## c-Si, Mg(i) defect, charge +1, spin 1/2, about Td symmetry, nucleus: Si with 4 Si at 2.34 to 2.35 Å, 4.84 Å from the atom with the most spin, mean of 4 alike
r2SCAN on HSE06 geometries results
remark: probably depends on the cell's size; sensitive to the k-mesh; the isotropic part lacks core polarization
isotropic ²⁹Si hyperfine coupling a: -59.3 MHz
axial ²⁹Si hyperfine coupling b (A∥ = a + 2b): -1.96 MHz

## 4H-SiC, Cl(C)-B(C), 4H polytype, charge -1, spin 1/2, on the hexagonal site of C and the quasi-cubic site of C, about C1 symmetry, nucleus: Si with 3 C at 1.83 to 1.84 Å, 1 Cl at 2.45 Å and 3 Si at 2.64 to 2.65 Å, with the most spin
DD-PBE0 on HSE06 geometries results
remark: the isotropic part lacks core polarization
isotropic ²⁹Si hyperfine coupling a: -130 MHz
axial ²⁹Si hyperfine coupling b (A∥ = a + 2b): -43.2 MHz